First-principles data

Compound & System & Functional & Final N$_{vac}$(Mo) & Final N$_{vac}$(S) & Final N$_{int}$ + N$_{off}$-site + N$_{antisite}$ & N$_{repl}$ (same-species replacements) & Final PKA distance d$_{final}$ from its starting site [angstrom] \\
\hline
molybdenum(IV) sulfide (MoS$_{2}$) & recoiling S atom, 2H polytype, bonded to 3 Mo, 150-atom cell at 0 K, at r2SCAN+rVV10's lattice, kicked about 3° off the line of one of its bonds, towards that neighbour, 3° from pointing at a bonded neighbour, 47° from the c axis, on a line that passes 0.1 Å from the Mo atom 2.4 Å ahead, one trajectory after a recoil of 24.8 eV & r2SCAN molecular dynamics & 0.00 & 1 & 1 & 0.00 & 5.6 \\